Hf1 Se8 Sn3 (#121), (001) biaxial strain, ε<sub>∥</sub> = +1.5%, ε<sub>⊥</sub> = 0; PET-OMAD-S (machine-learned potential); energy relative to the unstrained cell: 5.423 meV/atom; mean in-plane stress, positive in tension: 2.243 GPa
TiIrO4 (Cmmm), +0.5% uniaxial strain along [001]; MACE-MPA-0 (machine-learned potential); energy relative to the unstrained cell: 0.212 meV/atom; uniaxial stress, positive in tension: 1.188 GPa